Computed values

rVV10 predicts that HfZr3Cl8 in Cm has a theoretical band gap of 0.76 eV.

BEEF-vdW predicts that CdSn5Te3Se3 in P1 (remark: doubtful: the cells may differ in a second way, such as a distortion that only some of them made, so their differences needn't come from the stated change) has a theoretical band gap of 0.42 eV.

HSE predicts that a (11-20)-oriented surface of Al3InP3Sb in R3m (10.1 Å film) has a theoretical band gap of 1.11 eV.

HSE gives Hg3ZnBeTe5 in Pm a theoretical band gap of 0.78 eV.

HSE predicts that LaNaRb2F6 in I4/m has a theoretical band gap of 8.37 eV.

HSE predicts that a (110)-oriented surface of MgSrBa2 in P4mm (12.0 Å film) has a theoretical band gap of 0.00 eV.

HSE gives BiAg3Rb2CsSb in R3m a theoretical band gap of 1.73 eV.

GGA-PBEsol predicts that a (100)-oriented surface of W4TaTi3 in Cmm2 (4.7 Å film) has a theoretical band gap of 0.00 eV.

HSE gives the (11-20) surface of Ga4AlN2As3 in R3m (5.5 Å film) a theoretical band gap of 1.30 eV.

HISS predicts that a (010)-oriented surface of SnAu5Y6 in Cmmm (15.2 Å film) has a theoretical band gap of 0.00 eV.

HSEsol predicts that the (11-20) surface of V2IrC in R3m (7.1 Å film) has a theoretical band gap of 0.00 eV.

HSEsol predicts that a (010)-oriented surface of CdLiCsO2 in P-1 (16.9 Å film) has a theoretical band gap of 2.61 eV.

HSE06+D3(BJ) gives a sheet of Sc4C2F3 in P-3m1 (1 layer) a theoretical band gap of 0.00 eV.

HSE gives Li9BiSb2 in Immm a theoretical band gap of 1.04 eV.

r2SCAN+rVV10 predicts that a (110)-oriented surface of high-pressure orthorhombic FeP4 (8.9 Å film) has a theoretical band gap of 0.86 eV. Measurements on bulk FeP4 (monoclinic, P21/c) find a band gap of 0.32 eV (300 K, thermal gap, twice the resistivity activation energy, resistivity vs temperature).

OFR2 gives PtTa2 in I4/mmm a theoretical band gap of 0.00 eV.

HSE gives Sn2Ti6ZrSi2 in R3m a theoretical band gap of 0.00 eV.

GGA-PBEsol gives PtBa2Si in R3m a theoretical band gap of 0.00 eV.

HSE gives the (100) surface of LaRhPdSi2 in I-4m2 (6.2 Å film) a theoretical band gap of 0.00 eV.

GW (G0W0 from PBE) gives a sheet of InAlS2Se in Cmc21 (1 layer) a theoretical band gap of 3.59 eV.

GGA-PBEsol predicts that GaFrSSe in P-1 has a theoretical band gap of 2.52 eV.

r²SCAN gives a (11-20)-oriented surface of ZrHfO in P3m1 (6.5 Å film) a theoretical band gap of 0.00 eV.

DD-RSH-CAM predicts that GaZn2AgSe4 in Fmm2 has a theoretical band gap of 2.10 eV.

GGA-PBEsol gives a (100)-oriented surface of RhTi2Si2 in P4/mbm (6.1 Å film) a theoretical band gap of 0.00 eV.

r2SCAN+D3(BJ)-ATM gives a (100)-oriented surface of ZnCdMg2O4 in I-42m (7.1 Å film) a theoretical band gap of 0.21 eV.

LDA predicts that a (100)-oriented surface of Sr5S4Se in C2/m (18.4 Å film) has a theoretical band gap of 1.23 eV.

HSE predicts that a (100)-oriented surface of Cd3Mg2Se2Te3 in Imm2 (8.9 Å film) (remark: doubtful: the cells may differ in a second way, such as a distortion that only some of them made, so their differences needn't come from the stated change) has a theoretical band gap of 2.35 eV.

mTASK predicts that a (110)-oriented film of CoLiNa2H6 (about 7 Å thick, with Cl for the outermost H) (remark: doubtful: the cell's symmetry or starting geometry may have kept it from a lower structure) has a theoretical band gap of 0.00 eV.

HSE gives NbMoWPt2Si6 in Cm a theoretical band gap of 0.00 eV.

HSE12 predicts that Rh3V2Mg in P4/mmm has a theoretical band gap of 0.00 eV.

GGA-PBEsol predicts that a (11-20)-oriented surface of GaPd2Ba in R-3m (8.8 Å film) has a theoretical band gap of 0.00 eV.

r²SCAN predicts that Sn3Y6N2 in I4/mmm has a theoretical band gap of 0.00 eV.